First-principles data

HSE06+D3 run on P4SeS5 [P1] finished: calculated band gap = 3.09 eV
MEAM (force field) run on (010)-oriented Ni5Mn surface [Cmmm], 20.9 Å film finished: surface energy per unit area = 1.91 J m⁻²
r2SCAN+SOC run on (11-20)-oriented Sn2InPd2Au surface [P-3m1], 6.8 Å film finished: electronic density of states near the Fermi level (within about 0.2 eV) = 0.369 states/eV per atom
r²SCAN run on Al3Cu2 [P-3m1], Ga substituting for Cu, 1 in 12 finished: ΔE_sub = 1.73 eV
HISS+SOC run on (10-10)-oriented Mo4W3Nb2 surface [P-3m1], 7.7 Å film finished: E_vac − EF = 4.07 eV
PBEsol run on (110)-oriented inverse Heusler CoFe2Si surface, 3.9 Å film finished: E_vac − EF = 4.91 eV
r²SCAN run on Hf2Ta3 [C2/m], (001) surface, 5.8 Å film finished: E_vac − EF = 3.41 eV
SG4 run on (110)-oriented ordered Hf0.2Zr0.8C surface [I4/mmm], 9.3 Å film (remark: doubtful: it includes the strain energy of another functional's geometry) finished: surface energy per unit area = 1.92 J m⁻²
HSE06+D3 run on tetragonal BiOBr [P4/nmm] finished: lattice parameter a = 3.897 Å, unit cell dimension c = 8.497 Å, crystallographic density Dx = 7.848 g/cm^3, mean distance to the closest neighbouring atom = 2.599 Å, average spacing between neighboring layers = 8.497 Å [experiment: a = 3.923, c = 8.105 Å (tetragonal), density 8.08 g/cm³ (tetragonal, 298 K)]
r²SCAN run on (11-20)-oriented AlCu7 surface [R-3m], 5.2 Å film finished: mean distance to the closest neighbouring atom = 2.440 Å, geometric slab thickness excluding atomic radii = 4.214 Å, shortest interatomic distance = 2.428 Å
r²SCAN run on stishovite (silicon(IV) oxide), neutral O self-interstitial, 24-atom cell finished: maximum atomic displacement in the host lattice = 0.578 Å
vdW-DF3-opt1 run on CuNi2Ti [Pmmn], Nb substituting for Ti, 1 in 8 (remark: doubtful: it includes the strain energy of another functional's geometry) finished: ΔE_sub = 0.60 eV
r2SCAN+D3(BJ) run on MoTaS3Te [Pm] finished: electronic density of states near the Fermi level (within about 0.4 eV) = 0.323 states/eV per atom
HISS run on AgPd2Sc2 [P4/mbm], neutral Sc-on-Ag antisite, 30-atom cell finished: electronic density of states near the Fermi level (within about 0.4 eV) = 0.551 states/eV per atom
HSE06 run on Na2KP, (110)-cut slab, about 8 Å thick (on the ordered crystal's own axes), with In for the outermost Na finished: E_vac − EF = 2.34 eV
r²SCAN run on α-PbO2-type tin(IV) oxide, W substituting for Sn, 1 in 8 finished: lattice parameter a = 4.717 Å, unit-cell edge length b = 5.734 Å, unit cell dimension c = 5.268 Å, doped-site bond distance d_avg, averaged over the 6 nearest neighbours = 2.029 Å, volume change per atom = 0.083 %
TASK run on La2Cl5At [Pm] finished: calculated widest gap in the density of states around EF = 3.628 eV, calculated ε(lowest unoccupied) − ε(highest occupied) = 3.628 eV
HSE06 run on (010)-oriented InCdLiSe3 surface [Cm], 6.3 Å film finished: VBM depth below vacuum = 6.33 eV
r²SCAN run on Cd2Pd5Ag [I4/mmm] finished: crystallographic density Dx = 11.04 g/cm^3, mean distance to the closest neighbouring atom = 2.803 Å, lattice parameter a = 5.887 Å, unit cell dimension c = 7.510 Å, mean interatomic distance between silver and its 12 nearest neighbouring atoms = 2.850 Å, mean interatomic distance between palladium and its 12 nearest neighbouring atoms = 2.850 Å
ωB97X run on Mo4S3Se2Te3 [Pm], neutral O interstitial, 24-atom cell finished: calculated widest gap in the density of states around EF = 5.636 eV, calculated ε(lowest unoccupied) − ε(highest occupied) = 5.636 eV
PBEsol+DMFT run on Zr3RuFe2 [P4/mmm], neutral Zr vacancy (8-fold site), 24-atom cell finished: maximum dynamically screened moment of a d shell in the paramagnetic state = 0.335 μ_B, maximum equal-time d-shell moment = 1.736 μ_B
PBEsol run on (100)-oriented Cr2GdSi2 surface [I4/mmm], 3.8 Å film finished: E_vac − EF = 4.09 eV
HSE06 run on InSbSe3, two-dimensional structure (remark: doubtful) finished: electron affinity χ = 4.43 eV
r²SCAN run on Ni4CuSn [C2/m], (100) surface, 11.5 Å film finished: electronic density of states near the Fermi level (within about 0.2 eV) = 1.045 states/eV per atom
r2SCAN+SOC run on Rh3Ge2 [P-3m1], neutral Ge vacancy defect, 30-atom cell, Ge-rich (remark: doubtful: it includes the strain energy of another functional's geometry) finished: energy of formation = 3.17 eV
r²SCAN run on GaV4GeC2 [P-6m2] finished: lattice parameter a = 2.958 Å, unit cell dimension c = 12.40 Å, crystallographic density Dx = 6.537 g/cm^3, mean distance to the closest neighbouring atom = 2.176 Å, shortest interatomic distance = 2.015 Å
r2SCAN+rVV10 run on RuVTi2O6 [R3], neutral Ti-on-Ru antisite, 40-atom cell finished: electronic density of states near the Fermi level (within about 0.4 eV) = 0.428 states/eV per atom, spin polarization P close to the Fermi level = 37.60 %, net spin magnetization integrated over the cell = 11.91 μ_B, maximum spin magnetic moment on a single atom = 1.988 μ_B
PBEsol+DMFT run on Pd3TlH [Pm-3m], Ge substituting for Tl, 1 in 7 finished: maximum dynamically screened moment of a d shell in the paramagnetic state = 0.016 μ_B, maximum equal-time d-shell moment = 0.690 μ_B
r2SCAN+D3(BJ) run on TaWReS6 [Cm] finished: lattice parameter a = 12.52 Å, unit-cell edge length b = 3.192 Å, unit cell dimension c = 9.606 Å, crystallographic density Dx = 7.548 g/cm^3, mean distance to the closest neighbouring atom = 2.398 Å, conventional-cell β = 121.6 °
PET-OMat-S (machine-learned potential) run on Ga3RuZr2 [P63/mmc] finished: C44 = 94.99 GPa, polycrystalline Poisson's ratio ν (Hill average) = 0.265, polycrystalline P-wave velocity = 5.398 km s⁻¹, polycrystalline shear wave velocity = 3.053 km s⁻¹, Debye temperature (elastic) = 393.4 K
vdW-DF-cx run on Zr2Se3Te, neutral Se vacancy (site 3 of 3) in a sheet, 24-atom cell finished: calculated widest gap in the density of states around EF = 0.845 eV, calculated ε(lowest unoccupied) − ε(highest occupied) = 0.030 eV
AM05 run on Ba2AgCu [R3m] finished: electronic density of states near the Fermi level (within about 0.2 eV) = 0.518 states/eV per atom, mean Fermi velocity ⟨vF⟩ = 4.341 10⁵ m/s